DFT results

* Cl-substituted m-HfO₂(1̄11), initially bare, with 3.1 O per nm² removed and 2 Cl added for each, reaction O(surface) + Cl2(g) → 2 Cl(surface) + 1/2 O2(g), 1.31 nm² supercell: r²SCAN+rVV10 (remark: not checked against measurements) mean ΔE_rxn from zero up to this coverage -1.27 eV